{"formula": "sodium zirconium tin sulfide Na2ZrSnS4", "sg": "Cmmm, #65", "xc": "DFT (r2SCAN)", "ΔE_f [eV atom⁻¹]": -1.26}
{"formula": "ramsdellite titanium(IV) oxide", "case": "spin polarisation off", "observed": "TiO2 (phase not stated): formation enthalpy = -944.7 kJ/mol (298 K)", "xc": "r²SCAN+U", "ΔE_f [eV atom⁻¹]": -3.24}
{"formula": "rubidium copper selenide RbCuSe", "sg": "P6_3/mmc, #194", "xc": "DFT-PBE", "ΔE_f [eV atom⁻¹]": -0.65}
{"formula": "Ga2SnSi2Te3", "sg": "R3m", "xc": "r²SCAN+rVV10", "ΔE_f [eV atom⁻¹]": -0.23}
{"formula": "cesium rubidium mercury fluoride Cs2RbHgF5", "sg": "Pmc2_1, #26", "xc": "DFT (r2SCAN)", "ΔE_f [eV atom⁻¹]": -2.48}
{"formula": "cesium gallium tin telluride CsGaSnTe4", "sg": "I-4, #82", "xc": "r²SCAN+rVV10", "ΔE_f [eV atom⁻¹]": -0.50}
{"formula": "RbBrCl4", "sg": "I4/mcm, #140", "xc": "DFT-PBE", "ΔE_f [eV atom⁻¹]": -0.70}
{"formula": "ZnBe4S5", "sg": "I-4", "xc": "DFT (r2SCAN)", "ΔE_f [eV atom⁻¹]": -1.16}